| crystal | case | method | remark | result |
|---|---|---|---|---|
| one F guest atom on free-standing monolayer 1H-MoS2 with a top-and-bottom pair of V_S (closest possible) | where it comes down on the surface | rev-vdW-DF2 on r²SCAN+rVV10 geometries | - | net spin moment 1 μB |
| V_O + S near the interface of a-HfO2 on a-InGaZn4O7 | at a depth of 0.2 Å in amorphous HfO2 from interface 1 | hybrid DFT (HSE06) | one site in one model; the defect moves or rebonds away from this site; its depth differs with its charge | M_tot (spin) for charge state +5 1 μB; S–O bond length, the shortest bond of the S atom, in charge state +5 1.513 Å; intrinsic atomic orbital (IAO) partial charge of S in charge state +5 1.26 e; maximum on-site spin moment from Hirshfeld partitioning, on S, charge state +5 0.48 μB |
| an O vacancy near the interface of orthorhombic HfO2(100) on amorphous SiO2 | 3.0 Å into the orthorhombic HfO2 from interface 2, at a site bonded to 4 Hf | hybrid DFT (HSE06) | one site in one model | M_tot (spin) for charge state 0 0.00 μB; minimum Hf–Hf distance across the vacancy (q = 0) 3.36 Å |
| O_i near the SiO2/Si(001) interface in model 3 | on the a-SiO2 side, 2.4 Å from interface 1, bonds to Si: 2 at charge 0, 2 at charge -2 | hybrid DFT (HSE06) | one site in one model; the defect moves or rebonds away from this site; its depth differs with its charge | M_tot (spin) for charge state -1 1 μB; O–Si bond length, the shortest bond of the O atom, in charge state -1 1.580 Å; intrinsic atomic orbital (IAO) partial charge of O in charge state -1 -0.90 e; maximum on-site spin moment from Hirshfeld partitioning, on O, charge state -1 0.81 μB |
| near-interface V_Si decorated with H at the Si2N2O–Si(001) interface | in the silicon, 3.5 Å away from interface 1 | hybrid DFT (HSE06) | one site in one model | M_tot (spin) for charge state -1 2 μB; H–Si bond length, the shortest bond of the H atom, in charge state -1 1.489 Å; intrinsic atomic orbital (IAO) partial charge of H in charge state -1 -0.07 e; maximum on-site spin moment from Hirshfeld partitioning, on Si, charge state -1 0.57 μB |
| N vacancy with added 2 H near the interface of pseudomorphic Al0.25Ga0.75N on GaN(0001) | 1.0 Å into the Al0.25Ga0.75N from interface 1, the Ga face, (0001), of GaN against Al0.25Ga0.75N | hybrid DFT (HSE06) | one site in one model | M_tot (spin) for charge state 0 1 μB; maximum on-site spin moment from Hirshfeld partitioning, on Ga, charge state 0 0.18 μB |
| La on Al's site near the interface of amorphous Al2O3 on amorphous InGa3Zn2O8 | 0.4 Å into the amorphous InGa3Zn2O8 from interface 1, at a site bonded to 5 O | hybrid DFT (HSE06) | one site in one model | M_tot (spin) for charge state 0 0.00 μB; La–O bond length, the shortest bond of the La atom, in charge state 0 2.258 Å; intrinsic atomic orbital (IAO) partial charge of La in charge state 0 1.12 e |
| interstitial Si near the interface of HfO2/SiO2 on Si(001) | 2.6 Å into the amorphous SiO2 from interface 1, the upper (001) face of Si against SiO2, bonded to 2 O at charge +2, bonded to 1 O + 2 Si at charge -2 | hybrid DFT (HSE06) | one site in one model; the defect moves or rebonds away from this site | M_tot (spin) for charge state -2 0.00 μB; Si–O bond length, the shortest bond of the Si atom, in charge state -2 1.718 Å; intrinsic atomic orbital (IAO) partial charge of Si in charge state -2 -0.09 e |